Calculated properties

Calculations on CoAl4 [No. 166] with EAM (force field) yield a shear modulus (Hill average) of 35.10 GPa, a Young's modulus (Hill average) of 91.72 GPa, an elastic constant C11 of 152.6 GPa, an elastic constant C12 of 68.32 GPa, an elastic constant C13 of 51.88 GPa and an elastic constant C33 of 91.99 GPa.
Calculations on ordered Hf0.5Ti0.5WO4 [No. 65] with PET-OMAD-S (machine-learned potential) yield a shear modulus (Hill average) of 105.0 GPa, a Young's modulus (Hill average) of 276.1 GPa, a Poisson's ratio (Hill average) of 0.315, a longitudinal speed of sound in a polycrystal of 6.617 km/s, a transverse speed of sound in a polycrystal of 3.441 km/s and an elastic Debye temperature of 511.4 K.
With PET-OMat-S (machine-learned potential), we obtain for Hf3TaRh4 [No. 8] a shear modulus (Hill average) of 49.32 GPa, a Young's modulus (Hill average) of 136.0 GPa, a highest zone-centre vibration of the computed cell of 198.0 cm⁻¹, an energy of mixing from TaRh and HfRh in the P21/m structure of 9.902 meV/atom, a Poisson's ratio (Hill average) of 0.379 and a longitudinal speed of sound in a polycrystal of 4.335 km/s.
Calculations on Ti5S4 [I4/m] with PET-OMat-S (machine-learned potential) yield a shear modulus (Hill average) of 53.63 GPa, a Young's modulus (Hill average) of 136.1 GPa, an elastic constant C11 of 148.9 GPa, an elastic constant C12 of 92.34 GPa, an elastic constant C13 of 50.02 GPa and an elastic constant C33 of 199.3 GPa.
With DFT (LDA), we obtain for SrMg2In [No. 216] a shear modulus (Hill average) of 22.14 GPa, a Young's modulus (Hill average) of 55.61 GPa, an elastic constant C11 of 55.65 GPa, an elastic constant C12 of 29.17 GPa, an elastic constant C44 of 31.24 GPa and a Poisson's ratio (Hill average) of 0.256.
With hybrid DFT (HSE06), we obtain for SrCo2In2 [I4/mmm] (remark: doubtful: the cell is unstable against strain in DFT) a shear modulus (Hill average) of 27.85 GPa, a Young's modulus (Hill average) of 73.20 GPa, an elastic constant C11 of 154.1 GPa, an elastic constant C12 of 17.64 GPa, an elastic constant C13 of 38.68 GPa and an elastic constant C33 of 98.23 GPa.
With PET-OMat-S (machine-learned potential), we obtain for ordered Sn0.4Si0.2Ge0.4 [No. 160] a shear modulus (Hill average) of 31.27 GPa, a Young's modulus (Hill average) of 77.35 GPa, an elastic constant C11 of 95.76 GPa, an elastic constant C12 of 28.95 GPa, an elastic constant C13 of 21.84 GPa and an elastic constant C33 of 103.7 GPa.
With DFT-PBEsol, we obtain for MnPtH6 [No. 148] a shear modulus (Hill average) of 18.55 GPa, a Young's modulus (Hill average) of 48.24 GPa, an elastic constant C11 of 69.04 GPa, an elastic constant C12 of 18.64 GPa, an elastic constant C13 of 24.06 GPa and an elastic constant C33 of 95.81 GPa.
With DFT-PBEsol, we obtain for NaRa2O6Cl [No. 225] a shear modulus (Hill average) of 45.15 GPa, a Young's modulus (Hill average) of 116.0 GPa, an elastic constant C11 of 138.5 GPa, an elastic constant C12 of 65.08 GPa and an elastic constant C44 of 51.85 GPa.
With PET-MAD-S 1.6 (machine-learned potential), we obtain for AgIn2GaF6 [No. 164] a shear modulus (Hill average) of 5.27 GPa, a Young's modulus (Hill average) of 12.96 GPa, an elastic constant C11 of 11.08 GPa, an elastic constant C12 of 0.22 GPa, an elastic constant C13 of 0.98 GPa and an elastic constant C33 of 68.97 GPa.
With DFT-PBEsol, we obtain for Ir5Ru3 [No. 123] a shear modulus (Hill average) of 249.7 GPa, a Young's modulus (Hill average) of 612.9 GPa, an elastic constant C11 of 748.5 GPa, an elastic constant C12 of 135.4 GPa, an elastic constant C13 of 243.6 GPa and an elastic constant C33 of 627.2 GPa.
With SevenNet-l3i5 (machine-learned potential), we obtain for MgZnY4Sc2N2 [I4/mmm] a shear modulus (Hill average) of 39.73 GPa, a Young's modulus (Hill average) of 101.8 GPa, a highest zone-centre vibration of the computed cell of 416.3 cm⁻¹, a Poisson's ratio (Hill average) of 0.282, a longitudinal speed of sound in a polycrystal of 5.433 km/s and a transverse speed of sound in a polycrystal of 2.995 km/s.
Calculations on PbZnTe2 [No. 156] with rVV10 yield a shear modulus (Hill average) of 10.22 GPa, a Young's modulus (Hill average) of 26.89 GPa, an elastic constant C11 of 53.99 GPa, an elastic constant C12 of 22.78 GPa, an elastic constant C13 of 13.22 GPa and an elastic constant C33 of 28.48 GPa.
Calculations on TiNbMo2 [No. 225] with PET-OMAD-S (machine-learned potential) yield a shear modulus (Hill average) of 35.23 GPa, a Young's modulus (Hill average) of 99.21 GPa, an elastic constant C11 of 260.6 GPa, an elastic constant C12 of 139.1 GPa, an elastic constant C44 of 24.06 GPa and a Poisson's ratio (Hill average) of 0.408.
With PET-OMAD-S (machine-learned potential), we obtain for Nb2MoSi6 [No. 21] a shear modulus (Hill average) of 122.5 GPa, a Young's modulus (Hill average) of 297.3 GPa, a Poisson's ratio (Hill average) of 0.214, a longitudinal speed of sound in a polycrystal of 7.525 km/s, a transverse speed of sound in a polycrystal of 4.541 km/s and an elastic Debye temperature of 620.4 K.
With MACE-MPA-0 (machine-learned potential), we obtain for Ta5Pd [No. 65] a shear modulus (Hill average) of 53.59 GPa, a Young's modulus (Hill average) of 148.1 GPa, a Poisson's ratio (Hill average) of 0.382, a longitudinal speed of sound in a polycrystal of 4.217 km/s, a transverse speed of sound in a polycrystal of 1.843 km/s and an elastic Debye temperature of 237.6 K.